First-principles data

lithium zinc phosphide in F-43m by r2SCAN -> C_V per unit volume at 298 K (r²SCAN, harmonic) 2.32 MJ/(m³·K)
SbS₂ in C2/m, gap: HSE06, wavelength: 589, thickness: 500 by r2SCAN+rVV10 with independent particles and HSE06's gap, where absorption reaches 1 per μm (remark: by direct transitions alone, 0.68 eV above the indirect gap) -> photon energy at which the absorption coefficient reaches 1 μm⁻¹ 2.47 eV
Sr₂H₂IBr in P4/nmm by r2SCAN+rVV10 -> theoretical density 4.52 g/cm3, energy relative to competing phases 11 meV/atom, energy of cohesion 3.42 eV per atom
T2 phase W₅SiB₂ by PBEsol -> mean atomic volume 12.5 A^3/atom